- Al4SbAs3 [P-43m, no. 215]: DFT-LDA calculated Vickers hardness (empirical relation) 5.973 GPa, polycrystalline longitudinal elastic wave velocity vl 5.535 km s⁻¹, transverse elastic wave velocity in the polycrystal 3.157 km s⁻¹, elastic Debye temperature θD 363.3 K
- Al4As3P [P-43m, no. 215]: r²SCAN calculated Vickers hardness (empirical relation) 6.999 GPa, polycrystalline longitudinal elastic wave velocity vl 6.471 km s⁻¹, transverse elastic wave velocity in the polycrystal 3.703 km s⁻¹, elastic Debye temperature θD 435.0 K
- Ge7C [P-43m, no. 215]: r²SCAN calculated Vickers hardness (empirical relation) 9.154 GPa, polycrystalline longitudinal elastic wave velocity vl 5.503 km s⁻¹, transverse elastic wave velocity in the polycrystal 3.330 km s⁻¹, elastic Debye temperature θD 405.3 K
- B6AsN5 [P31m]: GGA-PBEsol calculated Vickers hardness (empirical relation) 42.61 GPa, polycrystalline longitudinal elastic wave velocity vl 12.82 km s⁻¹, transverse elastic wave velocity in the polycrystal 8.248 km s⁻¹, elastic Debye temperature θD 1410 K
- SiGe5C6 [P31m, no. 157]: GFN1-xTB (tight binding) calculated Vickers hardness (empirical relation) 17.15 GPa, polycrystalline longitudinal elastic wave velocity vl 7.799 km s⁻¹, transverse elastic wave velocity in the polycrystal 4.650 km s⁻¹, elastic Debye temperature θD 665.6 K
- In3AlN4 [P-43m, no. 215]: GFN1-xTB (tight binding) calculated Vickers hardness (empirical relation) 5.138 GPa, polycrystalline longitudinal elastic wave velocity vl 4.757 km s⁻¹, transverse elastic wave velocity in the polycrystal 2.475 km s⁻¹, elastic Debye temperature θD 327.4 K
- B6P5N [P31m, no. 157]: GFN1-xTB (tight binding) calculated Vickers hardness (empirical relation) 23.54 GPa, polycrystalline longitudinal elastic wave velocity vl 11.47 km s⁻¹, transverse elastic wave velocity in the polycrystal 7.207 km s⁻¹, elastic Debye temperature θD 1069 K
- Ga6P3SbAs2 [C2, no. 5]: GGA-PBE calculated Vickers hardness (empirical relation) 6.451 GPa, polycrystalline longitudinal elastic wave velocity vl 5.096 km s⁻¹, transverse elastic wave velocity in the polycrystal 3.022 km s⁻¹, elastic Debye temperature θD 349.6 K
- InAl3Ga2P4As2 [Cm, no. 8]: GGA-PBEsol calculated Vickers hardness (empirical relation) 6.396 GPa, polycrystalline longitudinal elastic wave velocity vl 5.897 km s⁻¹, transverse elastic wave velocity in the polycrystal 3.318 km s⁻¹, elastic Debye temperature θD 392.8 K
- Ga4P2SbAs [I-4]: DFT-LDA calculated Vickers hardness (empirical relation) 7.129 GPa, polycrystalline longitudinal elastic wave velocity vl 5.240 km s⁻¹, transverse elastic wave velocity in the polycrystal 3.060 km s⁻¹, elastic Debye temperature θD 359.9 K
- Sn3Si5 [P-43m, no. 215]: WC calculated Vickers hardness (empirical relation) 6.238 GPa, polycrystalline longitudinal elastic wave velocity vl 5.484 km s⁻¹, transverse elastic wave velocity in the polycrystal 3.189 km s⁻¹, elastic Debye temperature θD 358.5 K
- Ga3InAl2AsN5 [P3, no. 143]: GGA-PBEsol calculated Vickers hardness (empirical relation) 12.22 GPa, polycrystalline longitudinal elastic wave velocity vl 6.875 km s⁻¹, transverse elastic wave velocity in the polycrystal 3.831 km s⁻¹, elastic Debye temperature θD 538.4 K